DFT results

rev-vdW-DF2 run on MoOBr2 adsorbed on tetragonal MoSi2(110) with mixed Mo/Si termination finished: shortest Mo–Si bond length between adsorbate and surface = 2.28 Å, nearest-neighbor distance from adsorbate Mo to surface Mo = 2.74 Å, shortest Br–Mo bond length between adsorbate and surface = 2.66 Å, shortest O–Si bond length between adsorbate and surface = 1.75 Å, shortest O–Mo bond length between adsorbate and surface = 2.11 Å, longest Mo-Br bond length in the adsorbate = 2.82 Å